{"formula": "BeTl2SiTe4", "case": "(100)-oriented slab, slab thickness of about 8 Å, indexed in the ordered cell, Te atoms nearest the surface replaced with S", "xc": "DFT-HSE06", "electron affinity (EA) [eV]": 4.9}
{"formula": "Rb3BAs2", "sg": "C2/c", "case": "(110) surface, 13.0 Å film", "xc": "PBEsol+D3", "electron affinity (EA) [eV]": 1.1}
{"formula": "InAlBP3", "sg": "P3m1", "case": "(11-20) surface, 9.3 Å thick film", "xc": "DFT (LDA)", "electron affinity (EA) [eV]": 4.7}
{"formula": "Pb5SSe2Te2", "sg": "I4mm", "case": "(100) surface, 9.3 Å thick film", "xc": "DFT-PBEsol", "electron affinity (EA) [eV]": 3.9}
{"formula": "AgC4N3", "sg": "Ima2", "case": "two-dimensional structure, 2-layer slab", "xc": "rVV10", "electron affinity (EA) [eV]": 2.9}
{"formula": "SrMg2As2", "sg": "P-3m1", "case": "(10-11) surface, 13.5 Å thick film", "xc": "rSCAN", "electron affinity (EA) [eV]": 2.3}
{"formula": "YHOSe", "sg": "P21/m", "case": "(100) surface, 10.3 Å thick film", "xc": "DFT-HSE06", "electron affinity (EA) [eV]": 2.5}
{"formula": "In3P2As", "sg": "C2", "case": "(100) surface, 18.9 Å thick film", "xc": "r²SCAN+D3(BJ)", "electron affinity (EA) [eV]": 4.1}
{"formula": "CoSb2O3Br2", "case": "Pb_Sb center in a sheet, 12.5% Pb substitution", "xc": "DFT-HSE06", "remark": "not the ground state; doubtful", "electron affinity (EA) [eV]": 5.2}
{"formula": "InGa3N2As2", "sg": "Cm", "case": "(010) surface, 5.4 Å thick film", "xc": "DFT-HSE06", "electron affinity (EA) [eV]": 4.3}
{"formula": "InAlBSb3", "sg": "Cm", "case": "(010) surface, 8.3 Å thick film", "xc": "DFT-PBEsol", "electron affinity (EA) [eV]": 4.4}
{"formula": "Al2Ge2O7", "sg": "C2/c", "case": "(001) surface, 13.7 Å film", "xc": "DFT-r2SCAN", "electron affinity (EA) [eV]": 4.1}